First-principles data

Task: estimate the PBEsol result for Tl₆ClBr₅ [C2/m] (remark: doubtful).
Answer: conduction-band effective mass 0.19 m_e